First-principles data

Ba₄FeIr₂O₁₀ [Cmc2₁] was studied in r2SCAN+U, where its net moment equals 0.35 μB/atom. Within DFT (r2SCAN), RhZn₂ [Fddd] is found to have an interband ε2 (0.5 eV) of 34, an interband ε2 (0.75 eV) of 25, an interband ε2 (1 eV) of 22, an interband ε2 (1.25 eV) of 20, an interband ε2 (1.5 eV) of 17 and an interband ε2 (2 eV) of 21. Within r2SCAN+rVV10, Cl₈Li₂PbSn [P-1] is found to have an electron density of states mass of 6.9 m_e, an effective density of conduction states at 300 K of 4.6e+20 per cm³, a distance to the next conduction band of 1.03 eV, a hole mass of 2.5 m_e, a hole density of states mass of 4.4 m_e and an effective density of valence states at 300 K of 2.3e+20 per cm³. LiNp₂Rb₃Se₆ [C2/m] was studied in r2SCAN+rVV10, where its largest spin moment within a sphere equals 3.05 μB. CsMoO₈V₂ [P-1] was studied in r2SCAN+U, where its electron mass (at 8° from a) equals 0.76 m_e, its electron mass (at 8° from the normal to the ac plane) equals 3.9 m_e and its electron mass (normal to the ab plane) equals 40 m_e. K2LaAcO4 [P2/m] was studied in hybrid DFT (HSE06), where its calculated band gap equals 4.80 eV. Within DFT (r2SCAN), InMg₃Rh [Cmcm] is found to have an energy of formation of -0.38 eV/atom. Ni₄P₄Zr₅ [I4/m] was studied in DFT (r2SCAN) (remark: metallic, and in good metals electrons carry most of the heat), where its bulk over shear modulus equals 1.78, its longitudinal sound speed equals 6.61 km/s, its transverse sound speed equals 3.75 km/s, its mean sound speed equals 4.16 km/s, its Debye temperature equals 505 K and its minimum lattice thermal conductivity equals 1.3 W/(m K). Within DFT (r2SCAN), CoPdPt [Cmcm] is found to have a nearest neighbours (Co–Co) of 2.37 Å, a nearest neighbours (Co–Pd) of 2.51 Å and a nearest neighbours (Co–Pt) of 2.63 Å. Within r2SCAN+rVV10, C₂₈H₁₄I₂N₄S₁₂ [P-1] is found to have a nearest neighbours (C–H) of 1.08 Å, a nearest neighbours (C–N) of 1.16 Å, a nearest neighbours (C–C) of 1.35 Å, a nearest neighbours (C–S) of 1.73 Å and a nearest neighbours (C–I) of 2.08 Å. Within r2SCAN+U, Cd₂MnNpO₆ [R-3] is found to have an energy of formation of -2.23 eV/atom. Pd8Zn2Si [Immm] was studied in DFT (r2SCAN), where its unscreened plasma energy of free electrons equals 4.56 eV, its least unscreened plasma energy over polarisations equals 4.15 eV, its plasmonic quality −ε1/ε2 at 633 nm equals 0.46, its sunlight absorbed by an opaque piece equals 36 %, its daylight through a 10 nm film equals 24 % and its width of hyperbolic range equals 0.00 eV. Within DFT (r2SCAN), Ga₂MgSr₃ [P4/mmm] is found to have a bulk modulus of 28 GPa. The Mössbauer signal from 99Ru nuclei in Br₃Ru [Pmmn] was studied in r2SCAN+rVV10, where its isomer shift against Ru metal (Ru) equals -0.65 mm/s, its quadrupole coupling (Ru) equals 1.24 mm/s, its field gradient Vzz (Ru) equals 16.1 ×10²¹ V/m² and its field gradient's asymmetry (Ru) equals 0.02. KNaFe2Cl8 [C2/m] was studied in r2SCAN+U+rVV10, where its electron density of states mass equals 23 m_e, its effective density of conduction states at 300 K equals 2.7e+21 per cm³, its distance to the next conduction band of its spin equals 0.00 eV, its hole mass equals 6.8 m_e, its hole density of states mass equals 6.5 m_e and its effective density of valence states at 300 K equals 4.1e+20 per cm³. AcZnSnH [P3m1] was studied in r2SCAN shifted to the HSE06 gap, where its refractive index at 589 nm (across c) equals 5.09 and its refractive index at 589 nm (along c) equals 3.87.